DFT results

[r²SCAN shifted to the HSE06 gap + spin-orbit coupling] PbMg3(CO3)4 [R32, #155]: refractive index at 589 nm (across c) = 1.83, refractive index at 589 nm (along c) = 1.64
[DFT (r2SCAN)] FrLiAm2O4 [Cmcm]: mean Bader charge (Fr) = 0.78 e, mean Bader charge (Li) = 0.88 e, mean Bader charge (Am) = 1.95 e, mean Bader charge (O) = -1.39 e
[DFT (r2SCAN)] Hg6Ge2O7 [C2/m, #12]: formation energy = -0.92 eV/atom
[r²SCAN+rVV10] antiperovskite Sr3SnO [Pm-3m]: nearest neighbours (Sr–O) = 2.56 Å, nearest neighbours (Sr–Sn) = 3.62 Å
[DFT (r2SCAN)] Sr2Ag6ZnGa [C2/m]: electrons per atom (filled shells, Ga 4p) = 3.0, band centre from the Fermi level (filled shells, Ga 4p) = -2.26 eV
[hybrid DFT (HSE06)] V3Br8 [R-3m]: sizes of the largest moments within atomic spheres (V) = 2.48 μB
[DFT (r2SCAN)] Y2CF [P2/m, #10]: log moment slope with log volume = 0.14, hydrostatic bulk modulus = 95.5 GPa
[DFT (r2SCAN)] Ti2Mn2Sn [Cmmm, #65], 119Sn Mössbauer spectrum: isomer shift against CaSnO3 or SnO2 (Sn) = 1.81 mm/s, quadrupole splitting (Sn) = -1.61 mm/s, field gradient Vzz (Sn) = 17.1 ×10²¹ V/m², field gradient's asymmetry (Sn) = 0.93